tetragonal Al₂SbAs in P4̄m2, no. 115, Ti replacing Al, an ordered alloy / HSE06 / minimum Ti–As interatomic distance in charge state +1: 2.49 Å / off-center displacement of Ti (charge state +1): 0.14 Å / minimum Ti–As interatomic distance in charge state 0: 2.54 Å / off-center displacement of Ti (charge state 0): 0.20 Å / minimum Ti–As interatomic distance in charge state -1: 2.59 Å / off-center displacement of Ti (charge state -1): 0.14 Å